Relaxed structures from a DFT study of Cu substituting for Si at the coincidence interface of B20 CoSi(001) with O-terminated α-quartz SiO2(0001)

They can include metastable forms and reference structures, such as a clean host or a free molecule. Learned potentials proposed many of the starting structures, and made any amorphous part.

A periodic cell (Co64CuSi63), relaxed in r2SCAN:
128
Lattice="0 8.7648 8.7648 8.7648 0 8.7648 8.7648 8.7648 0" pbc="T T T"
Co 0.628 0.629 0.63
Co 5.025 5.014 0.639
Co 3.736 2.793 1.452
Co 8.13 7.212 1.552
Co 1.45 3.737 2.794
Co 6.019 3.762 2.79
Co 5.933 8.123 2.828
Co 10.303 8.114 2.82
Si 5.032 5.827 2.917
Si 9.445 10.268 2.875
Co 2.792 1.451 3.738
Cu 3.697 3.698 3.699
Co 7.219 5.944 3.745
Si 8.074 8.078 3.697
Co 7.208 10.318 3.746
Co 2.789 6.02 3.763
Co 5.013 0.639 5.026
Si 5.827 2.916 5.034
Co 0.638 5.026 5.015
Co 9.405 5.021 5.026
Co 5.024 9.406 5.022
Co 9.399 9.389 5.018
Si 10.342 11.668 5.013
Co 5.082 5.083 5.083
Si 5.895 7.265 5.076
Si 10.273 7.257 5.072
Si 2.915 5.033 5.828
Co 8.122 2.827 5.935
Si 7.264 5.076 5.897
Co 3.744 7.22 5.945
Co 8.137 7.214 5.946
Co 12.51 7.202 5.947
Si 11.637 9.445 5.891
Si 7.268 9.458 5.889
Co 8.155 11.597 5.923
Co 3.761 2.79 6.021
Co 5.943 3.745 7.221
Co 10.317 3.745 7.209
Co 1.55 8.131 7.213
Co 5.944 8.138 7.215
Co 10.325 8.121 7.22
Co 14.7 8.121 7.217
Si 9.462 10.272 7.248
Co 5.945 12.511 7.203
Co 10.332 12.517 7.196
Si 9.46 14.651 7.245
Si 5.074 5.897 7.266
Si 9.457 5.889 7.269
Si 5.07 10.274 7.258
Si 13.843 10.259 7.276
Co 7.211 1.551 8.132
Si 8.077 3.697 8.076
Co 2.826 5.934 8.124
Co 7.213 5.945 8.139
Si 3.696 8.075 8.079
Si 8.082 8.083 8.084
Si 12.461 8.066 8.093
Co 2.818 10.304 8.115
Co 7.219 10.326 8.122
Co 11.583 10.31 8.145
Si 8.092 12.462 8.066
Si 12.46 12.466 8.092
Co 7.215 14.701 8.122
Co 11.596 5.923 8.157
Si 10.267 2.874 9.446
Co 5.02 5.026 9.407
Co 9.388 5.018 9.401
Co 5.016 9.4 9.389
Co 9.399 9.4 9.401
Co 13.783 9.393 9.41
Si 5.889 11.638 9.446
Si 10.275 11.645 9.448
Co 9.409 13.784 9.393
Si 10.271 16.021 9.445
Si 10.271 7.248 9.464
Si 14.65 7.244 9.462
Si 5.888 7.269 9.459
Si 14.65 11.643 9.452
Co 8.113 2.819 10.305
Si 11.667 5.012 10.344
Si 7.256 5.071 10.274
Co 3.744 7.209 10.318
Co 8.12 7.22 10.326
Co 12.516 7.195 10.334
Si 2.873 9.446 10.268
Si 11.644 9.447 10.276
Si 16.02 9.444 10.273
Si 7.247 9.463 10.273
Co 8.143 11.584 10.311
Co 12.512 11.594 10.323
Si 7.274 13.844 10.26
Si 11.642 13.835 10.27
Si 9.444 5.89 11.639
Co 10.309 8.144 11.585
Co 5.922 8.156 11.598
Si 9.446 10.276 11.646
Si 13.834 10.27 11.643
Co 10.321 12.513 11.594
Co 14.7 12.514 11.596
Si 9.45 14.651 11.643
Si 13.832 14.661 11.644
Si 5.011 10.343 11.668
Co 7.201 5.946 12.512
Si 8.065 8.093 12.463
Si 12.465 8.091 12.462
Co 7.194 10.333 12.517
Co 11.593 10.322 12.513
Si 8.091 12.461 12.467
Si 12.463 12.464 12.464
Si 16.839 12.462 12.459
Co 11.594 14.701 12.514
Si 12.458 16.84 12.463
Si 10.258 7.275 13.845
Co 9.392 9.41 13.785
Si 10.268 11.643 13.836
Si 14.66 11.643 13.833
Co 13.784 13.785 13.786
Si 14.647 16.031 13.834
Si 16.03 13.833 14.649
Co 8.12 7.216 14.702
Si 7.243 9.461 14.651
Si 11.642 9.451 14.652
Co 12.513 11.595 14.701
Si 11.642 13.833 14.661
Si 9.443 10.272 16.022
Si 13.832 14.648 16.032
Si 12.461 12.459 16.841
Si 16.84 16.841 16.842

A periodic cell (Co81CuO84Si115), relaxed in r2SCAN with the first 53 atoms held:
281
Lattice="8.7644 0 0 -4.3822 17.5288 0 0.4487 0.4788 22.386" pbc="T T T"
Si 4.961 2.106 0.055
Si 5.24 7.024 0.192
Co 1.742 8.999 0.379
Si 0.798 11.449 0.407
Si 0.875 2.585 0.453
Si -3.545 15.672 0.505
Si 0.904 15.664 0.513
Co 1.72 0.313 0.612
Co 6.08 4.742 0.554
Co 1.71 4.808 0.555
Si 0.775 6.864 0.585
Co 6.117 9.206 0.722
Co 1.696 13.531 0.729
Co 6.09 0.322 0.773
Co -2.66 13.545 0.801
Si -0.496 4.602 1.247
Si 8.269 0.207 1.279
Si -0.508 8.976 1.32
Si 3.877 13.313 1.329
Si 3.868 0.141 1.441
Co 3.057 2.437 1.383
Si 3.843 4.599 1.356
Co -1.408 6.84 1.446
Co 3.075 6.915 1.446
Si 3.875 9.056 1.356
Co -1.292 11.284 1.366
Si -0.504 13.457 1.439
Co 7.423 2.461 1.516
Co 2.893 11.208 1.535
Co -1.381 15.606 1.588
Co 3.031 15.618 1.562
Si 5.923 9.866 20.24
Si 1.779 1.91 20.289
Si 1.935 6.838 20.293
Si 1.665 12.05 20.29
Si -2.712 14.77 20.303
Si 1.408 17.558 20.334
Si 5.902 5.007 20.362
O 5.599 11.293 20.96
O 2.257 5.487 21.055
O 2.32 0.68 21.152
O 5.605 1.396 21.216
O 0.958 2.953 21.24
O -2.026 13.551 21.185
O 5.63 6.295 21.336
O 5.339 15.816 21.296
O 1.158 16.252 21.252
O 1.503 8 21.426
O 6.083 8.739 21.401
O 1.635 10.843 21.438
O 1.351 13.187 21.415
O 6.093 3.86 21.544
Si -2.283 12.115 22.076
Co 0.837 1.568 2.684
Co 5.192 1.591 2.735
Si 1.707 3.801 2.689
Si 6.036 3.795 2.652
Co 0.838 5.947 2.709
Co 5.183 5.955 2.684
Si 1.688 8.204 2.696
Si 6.039 8.175 2.729
Co 0.753 10.288 2.701
Co 5.194 10.34 2.797
Si -2.735 12.513 2.782
Si 1.659 12.564 2.799
Co 0.805 14.724 2.843
Co 5.152 14.71 2.784
Si -2.721 16.946 2.783
Si 1.688 16.941 2.813
Si -1.33 5.953 3.524
Si 3.065 5.98 3.54
Si 3.054 1.591 3.556
Si 7.444 1.592 3.569
Co -0.405 3.728 3.594
Co 3.935 3.717 3.601
Co -0.442 8.099 3.624
Co 3.937 8.121 3.639
Si -1.355 10.359 3.55
Si 3.039 10.358 3.591
Si -1.351 14.733 3.646
Si 3.041 14.732 3.637
Co -0.461 12.479 3.683
Co 3.91 12.48 3.696
Co -0.448 16.877 3.699
Co 3.944 16.888 3.674
Co 1.742 0.282 4.933
Co 6.135 0.265 4.944
Si 0.877 2.406 4.949
Si 5.262 2.403 4.937
Co 1.76 4.638 4.871
Co 6.132 4.627 4.853
Si 0.883 6.783 4.928
Si 5.255 6.764 4.915
Co 1.726 9.041 4.897
Co 6.111 9.021 4.895
Si 0.848 11.168 4.989
Si 5.246 11.174 5
Co -2.656 13.407 4.951
Co 1.731 13.401 4.981
Si -3.533 15.565 5.004
Si 0.867 15.565 5.033
Si -0.495 4.593 5.724
Si 3.89 4.581 5.732
Si 3.862 0.224 5.835
Si 8.251 0.217 5.822
Co 3.02 2.434 5.83
Co 7.404 2.457 5.802
Co -1.375 6.812 5.764
Co 3.017 6.832 5.799
Si -0.53 8.98 5.758
Si 3.866 8.976 5.77
Si -0.514 13.374 5.822
Si 3.864 13.352 5.843
Co -1.387 11.233 5.875
Co 2.965 11.228 5.873
Co -1.388 15.648 5.858
Co 2.995 15.627 5.879
Co 0.779 1.546 7.099
Co 5.211 1.527 7.067
Si 1.705 3.744 7.12
Co 0.844 5.896 7.054
Co 5.208 5.896 7.053
Si 1.702 8.14 7.141
Si 6.059 8.129 7.085
Co 0.777 10.255 7.105
Co 5.159 10.268 7.098
Co 0.824 14.696 7.146
Co 5.144 14.732 7.127
Si 6.099 3.728 7.159
Si -2.753 12.529 7.241
Si -2.714 16.944 7.219
Si 1.68 16.964 7.291
Si 1.64 12.482 7.366
Co 3.955 3.744 7.915
Co -0.405 3.769 7.949
Si -1.287 5.973 7.917
Si 3.06 5.955 7.928
Co -0.421 8.052 7.932
Si -1.367 14.704 7.863
Si 2.97 14.679 7.948
Si 7.407 1.545 7.998
Co 3.904 8.075 8.045
Si 3.022 10.303 7.955
Co -0.557 12.601 8.049
Si 3.17 1.608 8.065
Si -1.338 10.427 8.082
Co 3.902 12.498 8.059
Co 3.899 16.914 8.101
Co -0.448 16.87 8.188
Co 1.703 0.401 9.227
Co 6.185 4.695 9.194
Co 6.161 8.891 9.155
Co 1.742 4.652 9.258
Si 5.306 6.763 9.329
Co -2.738 13.546 9.299
Si 0.855 6.793 9.423
Co 1.75 8.935 9.383
Co 1.691 15.979 9.396
Si 0.811 2.462 9.515
Co 0.615 11.118 9.472
Co 5.488 0.846 9.587
Cu 5.382 11.13 9.564
Co 1.895 13.357 9.557
Si -2.676 15.753 9.716
Co 3.944 15.038 9.843
Co 7.236 2.664 9.878
Si 4.054 4.673 9.922
Co -0.433 14.744 9.866
Si -0.506 9.085 9.972
Co 2.827 11.123 9.969
Co 3.109 2.524 10.104
Co -1.289 6.944 10.127
Si 4.089 9.134 10.129
Si -0.464 4.717 10.169
Co 3.004 6.697 10.222
Si 3.177 17.505 10.214
Si -0.988 12.572 10.389
Si 4.132 12.9 10.511
Si -0.844 17.681 10.473
Si 1.697 14.754 11.255
Si 5.697 2.118 11.384
Si 1.938 5.12 11.417
Si 1.574 10.01 11.424
O 4.013 8.086 11.531
O 3.82 17.686 11.736
O 0.25 4.939 11.892
O 4.263 2.715 12
O 7.143 6.757 11.979
O -1.263 12.173 11.979
O 0.184 14.996 11.954
O -1.104 17.2 12.056
O 0.115 9.969 12.22
O 4.288 12.747 12.155
O 2.558 14.699 12.646
O 6.528 1.874 12.792
O 2.562 4.514 12.79
O 2.477 9.716 12.775
Si -0.664 5.953 12.933
Si 3.612 8.601 13.046
Si -0.458 16.066 13.022
Si 7.879 1.003 13.09
Si -0.579 11.181 13.06
Si 3.662 3.461 13.33
Si 3.666 13.709 13.29
O 0.357 1.935 13.562
O 0.465 6.831 13.681
O 4.859 9.274 13.781
O 0.514 12.036 13.885
O 4.81 14.634 13.911
O 0.645 16.798 13.926
O 7.376 4.969 13.984
O 3.017 7.402 13.952
O -1.449 15.242 13.986
O 4.809 4.26 14.096
O -1.586 10.443 14.054
O 2.917 2.357 14.221
O 3.149 17.53 14.308
O 2.999 12.795 14.434
Si 1.429 2.039 14.787
Si 1.644 7.059 14.756
Si 6.019 9.653 14.828
Si 6.153 4.551 14.947
Si -2.665 14.636 14.862
Si 1.621 12.236 15.046
Si 1.779 17.079 15.037
O -2.388 13.142 15.442
O 1.475 0.614 15.513
O 6.552 8.294 15.53
O 1.866 5.726 15.622
O 6.553 3.207 15.734
O 1.231 8.285 15.717
O 1.959 10.826 15.738
O 1.061 3.215 15.831
O 2.1 15.718 15.834
O 5.646 0.727 16.026
O 5.841 5.764 15.964
O 5.489 10.67 15.966
O 1.061 13.297 16.136
O -2.978 15.567 16.13
Si 6.112 7.201 16.646
Si 1.487 9.582 16.637
Si 5.881 12.109 16.599
Si 1.439 4.556 16.654
Si -3.014 17.068 16.705
Si 6.014 2.107 16.795
Si 1.488 14.668 16.895
O 4.733 7.683 17.336
O 4.534 12.624 17.324
O 0.109 9.978 17.378
O 4.708 2.692 17.532
O 0.11 4.966 17.474
O 4.36 17.23 17.514
O 2.701 4.37 17.64
O 0.174 15.317 17.556
O -1.702 17.249 17.623
O 7.288 7.06 17.748
O 2.643 9.28 17.712
O -1.676 11.925 17.673
O 7.202 1.846 17.848
O 2.623 14.343 17.999
Si 3.825 8.454 18.422
Si -0.63 10.948 18.43
Si 3.787 3.57 18.528
Si -0.532 6.001 18.538
Si 3.785 13.364 18.545
Si -0.666 16.356 18.476
Si 8.172 0.783 18.585
O 0.704 1.542 19.133
O 0.345 17.434 19.128
O 4.735 9.516 19.231
O 0.461 11.839 19.233
O 4.743 4.627 19.328
O 0.652 6.787 19.286
O 4.905 14.187 19.343
O 3.202 7.396 19.454
O -1.433 10.002 19.468
O 3.053 12.266 19.506
O -1.502 15.436 19.497
O 3.047 2.629 19.578
O 7.298 5.19 19.588
O 2.913 17.571 19.725

A periodic cell (Co81CuO84Si115), relaxed in r2SCAN with the first 53 atoms held:
281
Lattice="8.7644 0 0 -4.3822 17.5288 0 0.4487 0.4788 22.386" pbc="T T T"
Si 4.961 2.106 0.055
Si 5.24 7.024 0.192
Co 1.742 8.999 0.379
Si 0.798 11.449 0.407
Si 0.875 2.585 0.453
Si -3.545 15.672 0.505
Si 0.904 15.664 0.513
Co 1.72 0.313 0.612
Co 6.08 4.742 0.554
Co 1.71 4.808 0.555
Si 0.775 6.864 0.585
Co 6.117 9.206 0.722
Co 1.696 13.531 0.729
Co 6.09 0.322 0.773
Co -2.66 13.545 0.801
Si -0.496 4.602 1.247
Si 8.269 0.207 1.279
Si -0.508 8.976 1.32
Si 3.877 13.313 1.329
Si 3.868 0.141 1.441
Co 3.057 2.437 1.383
Si 3.843 4.599 1.356
Co -1.408 6.84 1.446
Co 3.075 6.915 1.446
Si 3.875 9.056 1.356
Co -1.292 11.284 1.366
Si -0.504 13.457 1.439
Co 7.423 2.461 1.516
Co 2.893 11.208 1.535
Co -1.381 15.606 1.588
Co 3.031 15.618 1.562
Si 5.923 9.866 20.24
Si 1.779 1.91 20.289
Si 1.935 6.838 20.293
Si 1.665 12.05 20.29
Si -2.712 14.77 20.303
Si 1.408 17.558 20.334
Si 5.902 5.007 20.362
O 5.599 11.293 20.96
O 2.257 5.487 21.055
O 2.32 0.68 21.152
O 5.605 1.396 21.216
O 0.958 2.953 21.24
O -2.026 13.551 21.185
O 5.63 6.295 21.336
O 5.339 15.816 21.296
O 1.158 16.252 21.252
O 1.503 8 21.426
O 6.083 8.739 21.401
O 1.635 10.843 21.438
O 1.351 13.187 21.415
O 6.093 3.86 21.544
Si -2.283 12.115 22.076
Co 0.836 1.567 2.685
Co 5.191 1.591 2.735
Si 1.706 3.8 2.689
Si 6.035 3.795 2.653
Co 0.836 5.945 2.71
Co 5.182 5.955 2.686
Si 1.687 8.201 2.697
Si 6.041 8.175 2.731
Co 0.755 10.285 2.7
Co 5.199 10.338 2.795
Si -2.731 12.511 2.779
Si 1.662 12.563 2.796
Co 0.808 14.723 2.842
Co 5.156 14.71 2.782
Si -2.721 16.944 2.783
Si 1.688 16.941 2.813
Si -1.332 5.954 3.528
Si 3.062 5.979 3.542
Si 3.052 1.589 3.557
Si 7.442 1.59 3.568
Co -0.407 3.727 3.594
Co 3.932 3.716 3.602
Co -0.444 8.098 3.627
Co 3.938 8.119 3.638
Si -1.352 10.356 3.555
Si 3.043 10.355 3.59
Si -1.347 14.731 3.644
Si 3.045 14.73 3.634
Co -0.456 12.476 3.678
Co 3.917 12.478 3.689
Co -0.448 16.875 3.699
Co 3.945 16.886 3.675
Co 1.74 0.277 4.934
Co 6.133 0.264 4.944
Si 0.872 2.401 4.949
Si 5.256 2.4 4.938
Co 1.751 4.634 4.871
Co 6.127 4.628 4.856
Si 0.879 6.781 4.93
Si 5.254 6.768 4.92
Co 1.729 9.033 4.894
Co 6.109 9.023 4.903
Co -2.649 13.405 4.948
Si 0.854 11.161 4.981
Si 5.256 11.171 4.997
Co 1.737 13.399 4.976
Si -3.53 15.56 5.009
Si 0.87 15.562 5.032
Si -0.5 4.593 5.725
Si 3.882 4.579 5.732
Si 3.859 0.216 5.835
Si 8.248 0.212 5.821
Co 3.012 2.429 5.831
Co 7.397 2.456 5.801
Co -1.375 6.821 5.777
Co 3.009 6.829 5.796
Si -0.529 8.978 5.768
Si 3.864 8.973 5.772
Si -0.502 13.358 5.814
Si 3.876 13.353 5.827
Co -1.369 11.206 5.881
Co 2.973 11.229 5.859
Co -1.384 15.637 5.859
Co 3.001 15.614 5.876
Co 5.2 5.897 7.049
Co 0.776 1.539 7.099
Co 5.2 1.52 7.066
Si 1.692 3.742 7.118
Co 0.826 5.905 7.064
Si 6.064 8.148 7.097
Co 0.819 10.239 7.091
Co 5.154 10.281 7.104
Co 0.834 14.688 7.142
Co 5.165 14.71 7.146
Si 6.085 3.724 7.157
Si 1.687 8.124 7.163
Si -2.714 12.52 7.199
Si -2.714 16.929 7.219
Si 1.68 16.958 7.287
Si 1.66 12.493 7.359
Co 3.94 3.735 7.91
Co -0.417 3.764 7.948
Si 3.043 5.945 7.921
Si 7.456 5.971 7.915
Si 3.016 10.309 7.944
Si -1.353 14.666 7.856
Si 7.396 1.542 7.986
Co -0.468 8.083 7.973
Co 3.915 8.054 8.023
Co 3.93 12.477 8.025
Co -0.536 12.567 8.026
Si 2.979 14.669 7.952
Si 3.156 1.596 8.067
Co 3.894 16.913 8.084
Si -1.168 10.364 8.2
Co -0.448 16.858 8.185
Co 1.69 0.372 9.229
Co 6.16 4.679 9.192
Co 6.09 8.996 9.151
Co 1.712 4.658 9.253
Si 5.293 6.765 9.311
Co -2.706 13.384 9.321
Si 0.828 6.852 9.429
Co 1.872 8.944 9.357
Si 5.29 11.101 9.443
Co 0.819 11.196 9.42
Co 1.73 15.985 9.403
Si 0.798 2.446 9.512
Co 5.473 0.845 9.582
Co 1.966 13.359 9.606
Si -2.603 15.702 9.72
Co 4.026 15.046 9.811
Co 7.235 2.645 9.877
Si 4.029 4.663 9.917
Co -0.44 14.771 9.863
Co 3.015 11.1 10
Co 3.08 2.519 10.1
Co -1.36 6.906 10.083
Si 4.044 9.017 10.149
Si -0.486 4.717 10.154
Co 2.986 6.683 10.218
Cu -0.453 9.147 10.164
Si 3.196 17.552 10.195
Si -0.777 12.578 10.364
Si -0.85 17.682 10.473
Si 4.13 12.963 10.564
Si 1.704 14.779 11.264
Si 5.681 2.117 11.378
Si 1.905 5.109 11.406
Si 1.54 10 11.353
O 4.028 8.054 11.581
O 3.819 17.686 11.733
O 0.22 4.958 11.887
O 7.145 6.815 11.945
O -1.185 12.177 11.924
O 4.251 2.725 11.995
O 0.186 15.006 11.954
O -1.112 17.207 12.057
O 0.077 9.932 12.158
O 4.332 12.801 12.197
O 2.447 9.733 12.716
O 2.561 14.73 12.658
O 6.511 1.868 12.785
O 2.53 4.507 12.781
Si -0.702 5.974 12.913
Si -0.588 11.149 13.023
Si -0.472 16.068 13.021
Si 7.863 0.999 13.086
Si 3.562 8.616 13.058
Si 3.634 3.46 13.324
Si 3.656 13.74 13.324
O 0.333 1.936 13.57
O 0.403 6.837 13.707
O 4.78 9.298 13.831
O 7.31 4.977 13.932
O 0.496 11.963 13.897
O 0.619 16.796 13.941
O 2.952 7.419 13.951
O -1.647 10.43 13.975
O 4.77 14.667 13.99
O -1.473 15.234 13.965
O 4.762 4.263 14.113
O 2.895 2.345 14.206
O 3.131 17.522 14.3
O 2.967 12.792 14.423
Si 1.412 2.033 14.787
Si 1.595 7.062 14.768
Si 5.994 9.657 14.818
Si 6.122 4.553 14.935
Si -2.666 14.643 14.883
Si 1.603 12.215 15.047
Si 1.767 17.074 15.039
O -2.383 13.143 15.443
O 1.466 0.606 15.511
O 6.539 8.293 15.506
O 1.84 5.725 15.623
O 6.541 3.211 15.717
O 1.195 8.285 15.738
O 1.056 3.208 15.835
O 1.974 10.819 15.751
O 2.09 15.71 15.829
O 5.645 0.725 16.028
O 5.836 5.766 15.96
O 5.52 10.674 15.979
O 1.039 13.288 16.126
O -2.931 15.566 16.166
Si 6.111 7.205 16.635
Si 1.479 9.581 16.649
Si 5.887 12.118 16.607
Si 1.432 4.55 16.657
Si -3.005 17.074 16.717
Si 6.015 2.111 16.787
Si 1.474 14.658 16.888
O 4.737 7.69 17.334
O 4.533 12.63 17.319
O 0.101 9.998 17.376
O 4.713 2.695 17.531
O 0.107 4.957 17.483
O 0.164 15.318 17.549
O 4.363 17.227 17.519
O 2.702 4.37 17.634
O -1.697 17.275 17.637
O 7.294 7.063 17.73
O 2.632 9.268 17.724
O -1.679 11.947 17.692
O 7.209 1.851 17.834
O 2.61 14.331 17.992
Si 3.825 8.45 18.425
Si -0.635 10.96 18.436
Si 3.787 3.571 18.526
Si -0.533 6.005 18.534
Si 3.782 13.364 18.544
Si -0.667 16.36 18.475
Si 8.172 0.787 18.582
O 0.703 1.546 19.132
O 0.349 17.43 19.127
O 4.734 9.516 19.232
O 0.459 11.846 19.238
O 4.743 4.626 19.328
O 0.654 6.79 19.282
O 4.899 14.189 19.344
O 3.207 7.39 19.457
O -1.434 10.004 19.468
O 3.053 12.263 19.504
O -1.506 15.438 19.492
O 3.046 2.629 19.575
O 7.294 5.201 19.586
O 2.912 17.578 19.723

A periodic cell (Co81CuO84Si115), relaxed in r2SCAN with the first 53 atoms held:
281
Lattice="8.7644 0 0 -4.3822 17.5288 0 0.4487 0.4788 22.386" pbc="T T T"
Si 4.961 2.106 0.055
Si 5.24 7.024 0.192
Co 1.742 8.999 0.379
Si 0.798 11.449 0.407
Si 0.875 2.585 0.453
Si -3.545 15.672 0.505
Si 0.904 15.664 0.513
Co 1.72 0.313 0.612
Co 6.08 4.742 0.554
Co 1.71 4.808 0.555
Si 0.775 6.864 0.585
Co 6.117 9.206 0.722
Co 1.696 13.531 0.729
Co 6.09 0.322 0.773
Co -2.66 13.545 0.801
Si -0.496 4.602 1.247
Si 8.269 0.207 1.279
Si -0.508 8.976 1.32
Si 3.877 13.313 1.329
Si 3.868 0.141 1.441
Co 3.057 2.437 1.383
Si 3.843 4.599 1.356
Co -1.408 6.84 1.446
Co 3.075 6.915 1.446
Si 3.875 9.056 1.356
Co -1.292 11.284 1.366
Si -0.504 13.457 1.439
Co 7.423 2.461 1.516
Co 2.893 11.208 1.535
Co -1.381 15.606 1.588
Co 3.031 15.618 1.562
Si 5.923 9.866 20.24
Si 1.779 1.91 20.289
Si 1.935 6.838 20.293
Si 1.665 12.05 20.29
Si -2.712 14.77 20.303
Si 1.408 17.558 20.334
Si 5.902 5.007 20.362
O 5.599 11.293 20.96
O 2.257 5.487 21.055
O 2.32 0.68 21.152
O 5.605 1.396 21.216
O 0.958 2.953 21.24
O -2.026 13.551 21.185
O 5.63 6.295 21.336
O 5.339 15.816 21.296
O 1.158 16.252 21.252
O 1.503 8 21.426
O 6.083 8.739 21.401
O 1.635 10.843 21.438
O 1.351 13.187 21.415
O 6.093 3.86 21.544
Si -2.283 12.115 22.076
Co 0.835 1.569 2.686
Co 5.189 1.59 2.738
Si 1.707 3.8 2.688
Si 6.034 3.793 2.652
Co 0.838 5.946 2.707
Co 5.183 5.955 2.682
Si 1.688 8.204 2.69
Si 6.04 8.176 2.727
Co 0.756 10.29 2.694
Co 5.199 10.343 2.789
Si -2.731 12.518 2.779
Si 1.662 12.57 2.796
Co 0.803 14.727 2.848
Co 5.153 14.713 2.787
Si -2.722 16.946 2.788
Si 1.686 16.942 2.818
Si -1.331 5.955 3.522
Si 3.066 5.981 3.538
Si -1.353 10.362 3.544
Si 3.05 1.59 3.561
Si 7.44 1.593 3.572
Co -0.407 3.73 3.592
Co 3.934 3.716 3.602
Co -0.443 8.102 3.616
Co 3.939 8.122 3.633
Si 3.045 10.357 3.583
Si 3.041 14.737 3.639
Co -0.459 12.489 3.682
Co 3.915 12.485 3.686
Si -1.35 14.743 3.655
Co -0.453 16.875 3.712
Co 3.943 16.889 3.681
Co 1.742 0.281 4.944
Si 0.874 2.409 4.944
Si 5.256 2.402 4.942
Co 1.758 4.642 4.867
Co 6.129 4.631 4.85
Si 0.883 6.785 4.92
Si 5.256 6.77 4.912
Co 1.732 9.036 4.883
Co 6.106 9.027 4.893
Co -2.653 13.416 4.946
Co 6.13 0.266 4.952
Si 0.857 11.169 4.964
Si 5.248 11.175 4.989
Co 1.728 13.409 4.978
Si -3.528 15.574 5.024
Si 0.859 15.566 5.052
Si -0.498 4.604 5.718
Si 3.89 4.588 5.73
Si -0.526 8.986 5.74
Si 8.245 0.217 5.828
Co 3.017 2.441 5.832
Co 7.392 2.468 5.802
Co -1.374 6.827 5.757
Co 3.017 6.835 5.792
Si 3.87 8.979 5.764
Co 2.974 11.221 5.846
Si -0.515 13.384 5.83
Si 3.867 13.355 5.818
Si 3.854 0.221 5.855
Co -1.376 11.23 5.851
Co -1.391 15.645 5.902
Co 2.991 15.627 5.89
Co 5.204 1.531 7.075
Co 0.753 1.563 7.072
Si 1.694 3.756 7.11
Co 0.839 5.916 7.054
Co 5.208 5.915 7.051
Si 1.699 8.133 7.133
Si 6.064 8.146 7.089
Co 0.816 10.25 7.068
Co 5.168 10.281 7.106
Co 5.146 14.694 7.136
Si 6.094 3.737 7.163
Si -2.715 12.542 7.189
Co 0.818 14.682 7.174
Si 1.661 12.484 7.335
Si -2.715 16.945 7.282
Si 1.665 16.965 7.3
Co -0.415 3.792 7.935
Co 3.95 3.761 7.913
Si -1.288 6.003 7.908
Si 3.058 5.956 7.923
Co -0.441 8.095 7.935
Si 2.998 10.288 7.929
Si 2.991 14.659 7.944
Si 7.411 1.548 8.009
Co 3.906 8.075 8.035
Si -1.236 10.424 8.036
Co 3.915 12.459 8.007
Co -0.517 12.595 8.044
Si -1.401 14.697 7.952
Si 3.169 1.629 8.068
Co 3.904 16.911 8.106
Co -0.467 16.862 8.219
Co 1.657 0.554 9.226
Co 1.715 4.671 9.249
Co 6.187 4.739 9.183
Co 6.148 9.038 9.164
Si 5.314 6.803 9.319
Co -2.739 13.279 9.328
Si 0.841 6.814 9.421
Co 1.777 8.92 9.387
Si 5.248 11.094 9.44
Co 1.689 15.941 9.37
Si 0.769 2.529 9.538
Co 0.674 11.093 9.481
Co 5.539 0.794 9.586
Co 1.951 13.324 9.552
Cu -2.585 15.756 9.614
Co 3.9 15.011 9.849
Co 7.175 2.717 9.855
Si 4.062 4.69 9.922
Co -0.282 14.485 9.851
Si -0.496 9.118 9.992
Co 2.952 11.079 9.97
Co 3.127 2.563 10.12
Co -1.306 6.997 10.13
Si 4.027 9.027 10.141
Si -0.489 4.748 10.17
Co 2.997 6.689 10.218
Si 3.226 17.404 10.234
Si -0.946 12.423 10.419
Si -0.891 17.689 10.432
Si 4.112 12.937 10.575
Si 1.765 14.738 11.248
Si 5.703 2.075 11.383
Si 1.931 5.097 11.405
Si 1.589 10.014 11.413
O 4.046 8.069 11.573
O 3.842 17.658 11.751
O 0.236 4.955 11.885
O 0.208 14.983 11.872
O 4.264 2.68 11.996
O 7.147 6.791 11.987
O -1.269 12.06 12.007
O -1.134 17.156 12.002
O 4.277 12.723 12.208
O 0.157 9.901 12.259
O 2.533 14.661 12.69
O 6.53 1.841 12.793
O 2.555 4.49 12.778
O 2.536 9.767 12.75
Si -0.669 5.969 12.935
Si -0.459 16.03 12.956
Si 7.882 0.977 13.098
Si 3.631 8.627 13.068
Si -0.542 11.114 13.097
Si 3.66 3.44 13.317
Si 3.664 13.699 13.338
O 0.352 1.92 13.569
O 0.472 6.826 13.686
O 4.89 9.287 13.794
O 0.549 12.012 13.88
O 4.808 14.643 13.928
O -1.431 15.184 13.926
O 0.64 16.771 13.866
O 7.362 4.983 13.981
O 3.01 7.446 13.977
O 4.805 4.249 14.078
O -1.519 10.389 14.127
O 2.915 2.342 14.218
O 3.141 17.504 14.312
O 3.017 12.796 14.499
Si 1.426 2.034 14.789
Si 1.641 7.064 14.768
Si -2.64 14.62 14.843
Si 6.144 4.536 14.939
Si 6.042 9.629 14.861
Si 1.75 17.056 15.005
Si 1.628 12.218 15.068
O -2.387 13.123 15.428
O 1.465 0.616 15.527
O 6.545 8.253 15.545
O 1.878 5.728 15.625
O 6.546 3.183 15.71
O 1.205 8.273 15.74
O 1.966 10.803 15.749
O 1.062 3.221 15.82
O 2.058 15.697 15.809
O 5.609 0.709 15.986
O 5.825 5.729 15.979
O 5.506 10.652 15.992
O -2.91 15.564 16.11
O 1.042 13.27 16.154
Si 5.887 12.104 16.601
Si 1.45 4.553 16.651
Si 6.099 7.166 16.659
Si 1.479 9.569 16.653
Si -2.992 17.055 16.706
Si 6.011 2.076 16.768
Si 1.476 14.651 16.892
O 4.722 7.662 17.343
O 4.54 12.621 17.323
O 0.103 9.98 17.385
O 4.728 2.671 17.539
O 0.125 4.959 17.482
O 4.39 17.181 17.536
O 2.719 4.355 17.625
O 0.174 15.301 17.571
O -1.682 17.255 17.62
O 2.635 9.264 17.727
O -1.671 11.938 17.679
O 7.218 1.791 17.794
O 7.276 7.034 17.759
O 2.631 14.342 17.981
Si 3.825 8.446 18.429
Si -0.632 10.954 18.435
Si 3.799 3.557 18.523
Si -0.527 5.987 18.545
Si 3.788 13.363 18.54
Si -0.66 16.353 18.479
Si 8.184 0.756 18.577
O 0.702 1.538 19.131
O 0.35 17.433 19.126
O 4.74 9.513 19.227
O 0.461 11.844 19.236
O 4.75 4.621 19.322
O 0.654 6.788 19.284
O 4.905 14.186 19.342
O 3.21 7.391 19.466
O -1.433 10.006 19.472
O 3.05 12.269 19.501
O -1.505 15.442 19.5
O 3.048 2.627 19.574
O 7.307 5.178 19.599
O 2.913 17.57 19.724
